Computed values

SrZn2N2 [P-3m1] | GGA-PBE | harmonic mean of the directional hole effective masses 0.195 m₀